Formula	Space group	System	Functional	Remark	Result
orthorhombic NbV<sub>3</sub>C<sub>4</sub>	Pmm2, no. 25	-	vdW-DF-C09	-	density of states within about 0.2 eV of the Fermi level 0.689 states/eV per atom
cubic W<sub>6</sub>PtGa	Pm-3, no. 200	-	HISS+SOC	-	calculated band gap 0.00 eV
rhombohedral ordered Hg<sub>0.2</sub>Zn<sub>0.8</sub>Se<sub>0.4</sub>Te<sub>0.6</sub>	R3m, no. 160	-2.4% [11-20] uniaxial strain	r²SCAN	-	lattice constant c 52.77 Å; density 6.122 g/cm³; mean distance to the nearest neighbour 2.569 Å; shortest distance from Se to its first shell of neighbours 2.461 Å; longest distance from Se to its first shell of neighbours 2.636 Å; mean transverse strain 0.691 %
CoPdGe4	R-3m	-1% biaxial strain in the (0001) plane	r²SCAN	without LO-TO splitting	highest zone-center phonon frequency 243 cm-1
triclinic ordered InAl<sub>0.5</sub>Ga<sub>0.5</sub>S<sub>3</sub>	P1, no. 1	with the lattice vectors of In<sub>2</sub>AlGaSe<sub>6</sub>	PBEsol	-	lowest optical phonon at the zone centre (negative if imaginary) 51.41 cm⁻¹; mean electronic relative permittivity 5.644; long-wavelength refractive index (mean over directions) 2.376
Na2CaO2	P-3m1	-	r²SCAN	doubtful	hole mass (harmonic mean over directions) 2.067 m_e
LaYO3	Imma	-	PBEsol	without LO-TO splitting	highest zone-center phonon frequency 631 cm-1
tetragonal BaGa<sub>3</sub>Si	I4mm, no. 107	-	PBEsol	-	phonon-limited resistivity at 300 K 13.7 μΩ cm